Computed values

Calculations on ordered ZnS₀.₅Te₀.₅ (space group R3m, no. 160) (biaxially strained by +1.6% in the (0001) plane) with Stillinger-Weber (force field) (remark: without LO-TO splitting) yield a top zone-centre optical mode of 408 cm⁻¹.
Calculations on aluminium chloride (space group C2/m, no. 12) (uniaxial ε_[010] = +1%, ε⊥ = 0) with PBE+D3(BJ) (remark: without LO-TO splitting) yield a top zone-centre optical mode of 438 cm⁻¹.